DFT results

We ran DFT-r2SCAN on an In atom (bonded to 5 O; 3.24 Å from the defect) at an O vacancy (charge 0; the missing O was bonded to 1 In, 1 Ga and 1 Zn; nearest metals Zn at 1.7 Å, In at 1.8 Å, Ga at 2.4 Å, Zn at 2.9 Å and In at 3.2 Å) in amorphous In-Ga-Zn oxide (In:Ga:Zn = 2:1:2) (remark: not checked against measurements; a learned potential made the glass; with the core hole its sign may differ) and found that its initial-state In 1s binding-energy shift (relative to its element's mean in the defect-free film) is 0.39 eV and its initial-state In 1s binding-energy shift (relative to the same atom without the defect) is 0.20 eV. We ran DFT-r2SCAN on an In atom (bonded to 6 O; to 5 O without the defect; 2.78 Å from the defect) at interstitial H (charge -1; as a hydroxyl; nearest metals Zn at 2.2 Å, Zn at 2.4 Å, In at 2.8 Å, Ga at 2.9 Å and Zn at 3.1 Å) in amorphous InGaZnO4 (remark: not checked against measurements; a learned potential made the glass; metals trap two of the electrons, and in HSE06 such forms are almost never as stable as charge +1; includes a lasting rearrangement of the glass; without the cell's charged background, about 0.2 eV higher per unit of positive charge; with the core hole its sign may differ) and found that its initial-state In 1s binding-energy shift (relative to its element's mean in the defect-free film) is -0.20 eV and its initial-state In 1s binding-energy shift (relative to the same atom without the defect) is 0.07 eV. When an In atom (bonded to 6 O; 2.57 Å from the defect) at interstitial H (charge +1; as a hydroxyl; nearest metals Zn at 2.3 Å, Zn at 2.6 Å, In at 2.6 Å, In at 2.6 Å and Ga at 2.8 Å) in non-crystalline In–Ga–Zn oxide with [In]:[Ga]:[Zn] = 5:1:3 is calculated with DFT-r2SCAN (remark: not checked against measurements; a learned potential made the glass; without the cell's charged background, about 0.2 eV higher per unit of positive charge; with the core hole its sign may differ), the initial-state In 1s binding-energy shift (relative to its element's mean in the defect-free film) is -0.08 eV and the initial-state In 1s binding-energy shift (relative to the same atom without the defect) is 0.17 eV. We ran DFT-r2SCAN on an In atom (with a share of the trapped electrons; neighbours O at 2.07, 2.22, 2.23 and 2.34 Å; H at 1.70 Å; nearest metal Ga at 2.88 Å; 1.7 Å from the defect) at an O vacancy holding one H (charge -1; as H on metal; the missing O was bonded to 4 In; nearest metals Ga at 1.6 Å, In at 2.2 Å, In at 2.3 Å, In at 2.6 Å and In at 3.7 Å) in amorphous In-Ga mixed oxide with a molar In-to-Ga ratio of 3:1 (remark: not checked against measurements; a learned potential made the glass; it may ionize in a larger cell; metals trap two of the electrons, and in HSE06 such forms are almost never as stable as charge +1; without the cell's charged background, about 0.2 eV higher per unit of positive charge; with the core hole its sign may differ) and found that its initial-state In 1s binding-energy shift (relative to its element's mean in the defect-free film) is 0.68 eV and its initial-state In 1s binding-energy shift (relative to the same atom without the defect) is 0.54 eV. We ran DFT-r2SCAN on an In atom (bonded to 5 O; to 6 O without the defect; 2.47 Å from the defect) at an O vacancy (charge +2; the missing O was bonded to 3 In; nearest metals In at 2.3 Å, In at 2.5 Å, In at 2.7 Å, Ga at 3.3 Å and Ga at 3.9 Å) in non-crystalline In–Ga–Zn oxide with [In]:[Ga]:[Zn] = 1:2:1 (remark: not checked against measurements; a learned potential made the glass; without the cell's charged background, about 0.2 eV higher per unit of positive charge; with the core hole its sign may differ) and found that its initial-state In 1s binding-energy shift (relative to its element's mean in the defect-free film) is 0.81 eV and its initial-state In 1s binding-energy shift (relative to the same atom without the defect) is 0.69 eV. We ran DFT-r2SCAN on an In atom (bonded to 6 O; 2.77 Å from the defect) (the lower in shift of 2 such) at interstitial H (charge -1; as a hydroxyl; nearest metals Zn at 2.4 Å, Zn at 2.6 Å, Ga at 2.7 Å, In at 2.8 Å and In at 2.8 Å) in non-crystalline In–Ga–Zn oxide with [In]:[Ga]:[Zn] = 4:2:3 (remark: not checked against measurements; a learned potential made the glass; metals trap two of the electrons, and in HSE06 such forms are almost never as stable as charge +1; without the cell's charged background, about 0.2 eV higher per unit of positive charge; with the core hole its sign may differ) and found that its initial-state In 1s binding-energy shift (relative to its element's mean in the defect-free film) is 0.10 eV and its initial-state In 1s binding-energy shift (relative to the same atom without the defect) is 0.11 eV. We ran DFT-r2SCAN on an In atom (bonded to 5 O; 3.82 Å from the defect) at an O vacancy holding one H (charge -1; as H on metal; the missing O was bonded to 2 In and 2 Zn; nearest metals In at 1.6 Å, In at 1.9 Å, In at 2.5 Å, Zn at 2.5 Å and Zn at 2.8 Å) in non-crystalline In–Ga–Zn oxide with [In]:[Ga]:[Zn] = 5:1:6 (remark: not checked against measurements; a learned potential made the glass; it may ionize in a larger cell; metals trap two of the electrons, and in HSE06 such forms are almost never as stable as charge +1; includes a lasting rearrangement of the glass; without the cell's charged background, about 0.2 eV higher per unit of positive charge; with the core hole its sign may differ) and found that its initial-state In 1s binding-energy shift (relative to its element's mean in the defect-free film) is 0.40 eV and its initial-state In 1s binding-energy shift (relative to the same atom without the defect) is 0.12 eV. We ran DFT-r2SCAN on an In atom (bonded to 5 O and 1 H; to 6 O without the defect; 2.07 Å from the defect) at an O vacancy holding two H (charge +2; as one H on metal and a hydroxyl; the missing O was bonded to 2 In and 2 Zn; nearest metals Zn at 1.9 Å, In at 2.2 Å, In at 2.2 Å, Zn at 2.6 Å and Zn at 3.5 Å) in non-crystalline In–Ga–Zn oxide with [In]:[Ga]:[Zn] = 2:1:1 (remark: not checked against measurements; a learned potential made the glass; without the cell's charged background, about 0.2 eV higher per unit of positive charge; with the core hole its sign may differ) and found that its initial-state In 1s binding-energy shift (relative to its element's mean in the defect-free film) is 0.51 eV and its initial-state In 1s binding-energy shift (relative to the same atom without the defect) is 0.47 eV. We ran DFT-r2SCAN on an In atom (bonded to 6 O; 2.57 Å from the defect) at interstitial H (charge -1; as a hydroxyl; nearest metals In at 2.6 Å, In at 2.6 Å, Zn at 2.7 Å, In at 2.7 Å and In at 2.9 Å) in amorphous In-Zn mixed oxide with a molar In-to-Zn ratio of 1:1 (remark: not checked against measurements; a learned potential made the glass; it may ionize in a larger cell; metals trap two of the electrons, and in HSE06 such forms are almost never as stable as charge +1; without the cell's charged background, about 0.2 eV higher per unit of positive charge; with the core hole its sign may differ) and found that its initial-state In 1s binding-energy shift (relative to its element's mean in the defect-free film) is 0.54 eV and its initial-state In 1s binding-energy shift (relative to the same atom without the defect) is -0.14 eV. We ran DFT-r2SCAN on an In atom (bonded to 5 O; 3.25 Å from the defect) at interstitial H (charge -1; as a hydroxyl; nearest metals Ga at 2.4 Å, In at 2.6 Å, Zn at 2.7 Å, In at 2.7 Å and In at 2.9 Å) in non-crystalline In–Ga–Zn oxide with [In]:[Ga]:[Zn] = 3:1:2 (remark: not checked against measurements; a learned potential made the glass; metals trap two of the electrons, and in HSE06 such forms are almost never as stable as charge +1; includes a lasting rearrangement of the glass; without the cell's charged background, about 0.2 eV higher per unit of positive charge; with the core hole its sign may differ) and found that its initial-state In 1s binding-energy shift (relative to its element's mean in the defect-free film) is 0.28 eV and its initial-state In 1s binding-energy shift (relative to the same atom without the defect) is -0.05 eV. When an In atom (bonded to 5 O; 3.69 Å from the defect) at an O vacancy (charge +2; the missing O was bonded to 4 Zn; nearest metals Zn at 1.7 Å, Zn at 2.1 Å, Zn at 2.9 Å, Zn at 2.9 Å and Zn at 3.0 Å) in amorphous In-Zn mixed oxide with a molar In-to-Zn ratio of 1:5 is calculated with DFT-r2SCAN (remark: not checked against measurements; a learned potential made the glass; without the cell's charged background, about 0.2 eV higher per unit of positive charge; with the core hole its sign may differ), the initial-state In 1s binding-energy shift (relative to its element's mean in the defect-free film) is 0.01 eV and the initial-state In 1s binding-energy shift (relative to the same atom without the defect) is 0.05 eV.